GGA-PBEsol run on lithium manganese orthosilicate [Pmn21], Bi_Mn, substituted fraction x = 1/4 finished: total spin moment per cell = 16 μ_B, maximum site-projected spin moment = 4.113 μ_B
BLYP run on ScBi2InO6 [R3], Cd substituting for Sc, 25% Cd finished: total spin moment per cell = 0.998 μ_B, maximum site-projected spin moment = 0.151 μ_B